Simulation summary

| Formula | Functional | Activation barrier from the adsorbed reactant [eV] | Energy of the transition state relative to the gas-phase reactant [eV] |
|---|---|---|---|
| SiH4(ads) → SiH3(ads) + H(ads) on Si-terminated NiSi2(111) | RPBE//rev-vdW-DF2 | 0.96 | 1.05 |